- barium zinc germanide BaZn3Ge2 (C2/m): r²SCAN resistivity–mean free path product along the worst axis 61.2 ×10⁻¹⁶ Ω m²
- Ca2Rh4ZnSn3 intermetallic (P-4m2): r²SCAN resistivity–mean free path product along the worst axis 24.0 ×10⁻¹⁶ Ω m²